Simulation summary

Formula & Symmetry & System & Theory & Result \\
\hline
Ba$_{4}$PbSn$_{5}$O$_{15}$ & #123 & biaxially strained by -1% in the (001) plane & PET-OMAD-S (machine-learned potential) & energy relative to the unstrained cell 2.795 meV/atom; mean in-plane stress, positive in tension -3.288 GPa \\
CrMnO$_{4}$ & #11 & +1.6% axial strain in the [001] direction & MACE-MPA-0 (machine-learned potential) & energy relative to the unstrained cell 1.306 meV/atom; uniaxial stress, positive in tension 2.505 GPa \\